{"formula": "near-interface oxygen vacancy in a-Al2O3/a-InGaZn4O7", "case": "distance to interface 1 = 0.1 Å, in a-Al2O3, neighbors 2 × Al, 2 × Zn, EF − E_VBM(a-InGaZn4O7) = 0, μ from the O2 molecule", "xc": "HSE06", "remark": "one site in one model; a nearby site is lower; a lower state of another sort isn't counted; not converged with the cell's size; a lower structure may be missing; not checked against measurements", "formation energy, charge state +2 [eV]": -0.52}
{"formula": "a-InGaO (In:Ga = 2:1)", "case": "In atom (with a share of the trapped electrons; neighbours O at 2.10, 2.18 and 2.40 Å; H at 2.11 Å; nearest metal In at 2.82 Å; 1.4 Å from the defect) at an O vacancy holding one H (charge -1; as H on metal; the missing O was bonded to 2 In and 1 Ga; nearest metals In at 1.4 Å, In at 1.9 Å, Ga at 2.2 Å, In at 3.4 Å and In at 3.4 Å)", "xc": "LAK ΔSCF on r2SCAN geometries", "remark": "not checked against measurements; a learned potential made the glass; metals trap two of the electrons, and in HSE06 such forms are almost never as stable as charge +1; without the cell's charged background, about 0.2 eV higher per unit of positive charge", "In 3d XPS binding energy shift vs. the mean over In atoms in the defect-free film [eV]": -0.18}
{"formula": "amorphous HfO2 with 6.7 OH per nm²", "case": "reaction O-H* + Hf(MeCp)2Me(OMe) → O-Hf(MeCp)2(OMe)* + CH4 (Hf(MeCp)2Me(OMe) = methoxo(methyl)bis(methylcyclopentadienyl)hafnium) at a full inhibitor layer of butanethiol (bound by BuSH + OH* → C4H9S* + H2O; 3.3 per nm²), less one molecule per cell,, 1.19 nm² cell", "xc": "ωB97M-V//r2SCAN+rVV10", "remark": "not checked against measurements; one patch of a glass that a learned potential made", "transition-state energy relative to the separated reactants [eV]": -0.48, "surface reaction barrier starting from the adsorbed state [eV]": 0.60, "ΔETS = ETS(with inhibitor) − ETS(without inhibitor), best site on each surface [eV]": 0.01, "energy of the adsorbed products relative to the separated reactants [eV]": -2.65, "ΔE_rxn (separated reactants → separated products) [eV]": -2.56}
{"formula": "CMo2", "sg": "Pbcn, orthorhombic", "case": "aluminum-for-carbon substitution (Al_C), rich conditions defined by equilibrium with the elemental solids or by vacancy formation energies falling to zero, other intermetallic or compound phases disregarded", "xc": "PBEsol on r2SCAN geometries", "remark": "not checked against measurements", "solution energy of Al under Mo-rich conditions, relative to bulk Al [eV]": 4.54, "solution energy of Al under C-rich conditions, relative to bulk Al [eV]": 5.15}